Calculations on a (100)-oriented surface of tetragonal Ti6MoCu (space group I4/mmm) (10.7 Å thick layer) with DFT (r2SCAN) yield a DOS within ~0.2 eV of EF of 1.115 states/eV per atom. With vdW-DF3-opt2, we obtain for monoclinic Pd2Au3Sn2 (space group C2/m) a DOS within ~0.2 eV of EF of 0.279 states/eV per atom.